First-principles data

TiTa2GeC2 (#194) / the RPA on formation and cohesion (on r²SCAN's orbitals) / E_coh (RPA): 7.17 eV/atom
cubic zirconium(III) nitride / the RPA on formation and cohesion (on r²SCAN's orbitals) / E_coh (RPA): 7.20 eV/atom; vs lab value: cohesive energy = 7.25 eV per atom (NaCl type)